DFT results

Within GGA-PBEsol, AgBSi (space group P6₃/mmc, No. 194) (at 5 GPa) is found to have a density of states within about 0.2 eV of the Fermi level of 0.147 states/eV per atom.

Within GW (G0W0 from PBE), KNaSbNbO6 (space group F-43m) is found to have a theoretical smallest direct gap of 3.837 eV.

A two-dimensional (2D) nanosheet of LuInAsCl was studied in PBE0@PBE, where its theoretical band gap equals 3.08 eV.

Within GGA-PBE, ScInO₃ (space group C2/m, No. 12) is found to have a theoretical band gap of 2.93 eV.